Computed values

At the RPBE level, a 6-atom Cu cluster on Ru(0001) (lowest form found, unreacted with the surface) (remark: the same calculation in r2SCAN+rVV10 missed its lab check) shows an E_b = [n E_adatom/slab − E_cluster/slab − (n − 1) E_slab]/n of 0.22 eV, an energy cost of splitting off one atom as an isolated adatom of 0.34 eV, an E_f/atom, referenced to the bulk metal of 0.03 eV, an E_b/n relative to isolated gas-phase atoms (positive = bound) of 3.01 eV, an energy cost of dividing into two surface-bound clusters with 4 and 2 atoms of 0.53 eV and an energy cost of dividing into two surface-bound clusters with 3 and 3 atoms of 0.48 eV.
According to DFT (PBEsol), Sb4 cluster adsorbed on clean GaN(10-10) (lowest-energy isomer identified, without surface reaction) (remark: the same calculation in r2SCAN+rVV10 missed its lab check) has an E_b = [n E_adatom/slab − E_cluster/slab − (n − 1) E_slab]/n of 1.08 eV, an energy cost of splitting off one atom as an isolated adatom of 1.96 eV, an E_b/n relative to isolated gas-phase atoms (positive = bound) of 3.51 eV and an energy cost of dividing into two surface-bound clusters with 2 and 2 atoms of 0.87 eV.